First-principles data

At the transition-state theory on r2SCAN+rVV10 level, (cyclopentadienyl)trimethoxohafnium adsorbed on a full inhibitor layer of butanethiol (bound by BuSH + OH* → C4H9S* + H2O; 3.3 per nm²) on amorphous HfO2 with 6.7 OH per nm² (1.19 nm² cell, gas at 10 Pa) (remark: not checked against measurements; one patch of a glass that a learned potential made; with estimated vibrations) shows a log10 of the equilibrium site occupancy (fraction of sites) by the intact molecule at 250 °C, neglecting reactions of -8.1.